DFT results

Calculations on a vanadium substitutional on Hf in monoclinic HfO2 (charge +1) with r2SCAN yield an avg. Bader charge (3 Hf sites, 3.5 Å from defect center) of 2.65 e, a Bader charge of one Hf atom 3.6 Å from the defect center of 2.65 e, a Bader charge of one O atom 3.7 Å from the defect center of -1.29 e, a Bader charge of one Hf atom 3.8 Å from the defect center of 2.65 e, a Bader charge of one Hf atom 3.9 Å from the defect center of 2.66 e and a Bader charge of one O atom 4.3 Å from the defect center of -1.35 e.